Formula, Case, Theory, Remark, Result
(2×1) phase of H-capped Si(001), "reaction Ga(CH3)3(g) + H* → Ga(CH3)2* + CH4(g) (exchange with a surface group; the two bonds swap partners) at a surface Si atom, simulation cell of area 2.36 nm²", HSE06-D3(BJ)//r²SCAN+rVV10, not checked against measurements, "energy of adsorption of the unreacted species (exothermic taken as negative) -0.54 eV; ΔE_rxn (separated reactants → separated products) -1.07 eV; energy change on going from infinitely separated reactants to surface-bound products, before any desorb -1.24 eV; energy required to desorb the gaseous product 0.17 eV"
a-SiO2 (4.1 OH/nm²), "etch step (*O)SiF3 + NH3(g) → *OH + SiF3(NH2)(g) (NH3 breaking the last Si-O back bond; once the site has reacted with 2 HF), at the Si atom initially coordinated to three F at 1.56, 1.57 and 1.57 Å and one O at 1.60 Å, breaking the 1.60 Å bond, 1.45 nm² supercell", r²SCAN+rVV10, "not checked against measurements; one patch of a glass that a learned potential made; one site of one small amorphous model; the surface is metastable, as it has a lower form", adsorption energy of the pre-reaction complex (negative if exothermic) -0.96 eV; ΔE (separated reactants → separated products) 0.56 eV; final-state energy relative to the separated reactants (products still adsorbed) 0.03 eV; E_des of the gaseous product 0.53 eV
"H-covered Si(001)-2×1, with one Ge atom just under the site", "reaction Ge2H6(g) + H* → GeH3* + GeH4(g) (exchange with a surface group; the molecule's Ge atom gives one of its own H atoms to the leaving group, and takes the surface's) at a surface Si atom, 2.36 nm² cell", r²SCAN+rVV10, not checked against measurements, precursor-state adsorption energy before reaction (negative = bound) -0.35 eV; ΔE_rxn from the separated reactants to the separated products -0.14 eV; reaction energy excluding product desorption (separated reactants to adsorbed products) -0.28 eV; ΔE_des of the gaseous product 0.13 eV